DFT results

Within WC, monoclinic BaSrTiSeS3 (#4) (remark: doubtful: it includes the strain energy of another functional's geometry) is found to have a BaSrTiS4–BaSrTiSe4 mixing energy (P21/m endmembers as reference) of 9.011 meV per atom.